Formula	Symmetry	System	Functional	Calculated Eg^dir [eV]	experiment
Al2 Se3	Imm2, #44	(110) face, 10.9 Å film	HSE03	2.847	bulk Al2 Se3 (wurtzite, P63mc): band gap 3.1 eV (298 K)
Mg1 O4 W1	C2/c, #15	-	HSE06+D3	5.537	Mg1 O4 W1 (wolframite, P2/c): band gap 4.06 eV (direct, optical absorption)